Computed values

Ta2MoH2 (space group C2/m, #12) by DFT-r2SCAN → formation energy -0.15 eV per atom
ordered RbBr0.5Cl0.5 (space group P21/m, #11) by r2SCAN+rVV10 → formation energy -2.11 eV per atom
Na3TbCl6 (space group R-3, #148) by DFT-r2SCAN → bulk modulus 17 GPa
MgTiB4 (space group Immm) by DFT-r2SCAN → formation energy -0.59 eV per atom
Rb2Te2 (space group Pbam, #55) by DFT-HSE06 → computed least direct gap 1.74 eV
HfZr2Co (space group Cmcm, #63) by DFT-r2SCAN → magnetic moment 0.00 μB per atom
MoIn4S2 (space group P3m1, #156) by r2SCAN+rVV10 → magnetic moment 0.00 μB per atom
ZnCl2 (space group Pna21, #33) by DFT-HSE06 → computed band gap 5.48 eV
Bi3O2S2Cl (space group I4mm, #107) by r2SCAN+rVV10 → density 7.55 g/cm³, cohesive energy 3.66 eV/atom
BiScN2 (space group R-3m) by r2SCAN+rVV10 → density 8.44 g/cm³, energy above competing phases 506 meV/atom, cohesive energy 4.72 eV/atom
SrSn3S4 (space group R3m, #160) by DFT-r2SCAN → magnetic moment 0.00 μB per atom
CaI2 (space group Pbcn, #60), temperature: 300 by Boltzmann equation in PET-MAD, on a structure that the potential relaxed and DFT didn't → share of the lattice thermal conductivity that is tunnelling between modes at 300 K by the Boltzmann equation in a learned potential 13 %, share of the heat-carrying phonons' scattering that is by four-phonon collisions at 300 K by the Boltzmann equation in a learned potential 19 %, free path beyond which half of the heat is carried at 300 K by the Boltzmann equation in a learned potential 7.7 nm
Nb2NSe2 (space group R-3m) by r2SCAN+rVV10 → density 6.84 g/cm³, cohesive energy 5.83 eV/atom, states at Fermi level 0.427 per eV per atom
NiBi2 (space group C2/m, #12) by r2SCAN, from the Fermi surface → mean plasma frequency 4.02 eV
ordered Rb0.5K1.5S3 (space group Cm, #8) by DFT (LDA) → depth of absorption at 30.4 nm by TDDFT 73.3 nm, depth of absorption at 58.4 nm by TDDFT 12.8 nm, reflectance at 30.4 nm by TDDFT 0.50 %, reflectance at 58.4 nm by TDDFT 4.6 %, depth of absorption at 30.4 nm over that at 58.4 nm 5.7
LaNiAs (space group P-6m2, #187) by DFT-r2SCAN → density 7.33 g/cm³, energy above competing phases 62 meV/atom, cohesive energy 4.98 eV/atom, states at Fermi level 0.44 per eV per atom
Y2MgZnSn2 (space group Immm) by DFT-r2SCAN → magnetic moment 0.00 μB per atom
cubic Rb2GeF6 (space group Fm-3m) by DFT-r2SCAN → formation energy -3.00 eV per atom
Mg2SbI (space group R-3m, #166) by r2SCAN+rVV10 → computed least direct gap 2.32 eV
Hf3InC (space group Pm-3m, #221), wavelength: 633, thickness: 10 by PBEsol, from the optical spectrum → plasma energy of the free electrons 3.43 eV
TlMgF3 (space group Pm-3m) by r2SCAN+rVV10 → density 7.10 g/cm³, energy above competing phases -5 meV/atom, cohesive energy 4.47 eV/atom
Fe2P-type BaCl2 by DFT-r2SCAN → computed band gap 5.09 eV
PrPd2Sn (space group Fm-3m, #225) by DFT-r2SCAN → energy above competing phases 85 meV/atom, states at Fermi level 0.67 per eV per atom
K3BeZn2Sb3 (space group P-62m, #189) by DFT-r2SCAN → volume 30.2 Å³ per atom